{"compound": "CaIrPtB2", "space_group": "F222, no. 22", "method": "r²SCAN", "mass density [g cm⁻³]": 10.00, "atomization energy per atom [eV/atom]": 6.16, "D(E_F) [per eV per atom]": 0.33}
{"compound": "AlPO4 (aluminium phosphate)", "space_group": "C2, no. 5", "method": "r²SCAN", "mass density [g cm⁻³]": 2.09, "energy above the convex hull of competing phases [meV per atom]": 13, "atomization energy per atom [eV/atom]": 5.90, "expt.": "AlPO4 (berlinite (α-quartz type), P3121): density = 2.618 g/cm³ (298 K, X-ray diffraction)"}
{"compound": "La6C2Cl7", "space_group": "C2/m, no. 12", "method": "r2SCAN+rVV10", "mass density [g cm⁻³]": 4.53, "energy above the convex hull of competing phases [meV per atom]": 58, "atomization energy per atom [eV/atom]": 5.28, "D(E_F) [per eV per atom]": 0.34}
{"compound": "FeOCl", "space_group": "Pmmn", "method": "r2SCAN+rVV10", "mass density [g cm⁻³]": 3.68, "energy above the convex hull of competing phases [meV per atom]": 7, "atomization energy per atom [eV/atom]": 4.50, "expt.": "density = 3.606 g/cm³ (single crystal, X-ray density)"}